{"compound": "InAlO3(10-10) slab", "space_group": "P63/mmc", "system": "slab thickness = 11.3 Å", "method": "DFT (LDA)", "computed band gap E_g [eV]": 1.2}
{"compound": "TaW2Ge2Si4", "space_group": "Cm", "method": "MACE-MPA-0 (machine-learned potential)", "min. optical phonon freq. at Γ (imag. as negative) [cm-1]": 124.7}
{"compound": "Lu", "space_group": "P63/mmc", "method": "DFT-PBEsol", "density of electronic states g(E) within roughly 0.2 eV on either side of the Fermi level [states/eV per atom]": 1.634, "Fermi velocity averaged over the Fermi surface [10⁵ m/s]": 3.053}
{"compound": "Cu4BiAs2PS4", "space_group": "Pm", "method": "DFT-PBE", "remark": "doubtful: it includes the strain energy of another functional's geometry", "ΔH_mix relative to Cu4BiAs3S4 (Pm) and Cu4BiP3S4 (Pm) [meV atom⁻¹]": 2.127}